Simulation summary

an O vacancy with added H and OH near the interface of SiO2 on Si(001) (model 2), 0.8 Å into the Si from interface 1 by HISS (remark: one site in one model; a lower structure may be missing; not checked against measurements) → passivation reaction energy (negative if exothermic) exchanging atoms with H2 molecules and O2 molecules (Fermi level at mid-gap of Si) -3.65 eV, passivation reaction energy (negative if exothermic) from H2O (Fermi level at mid-gap of Si) -0.89 eV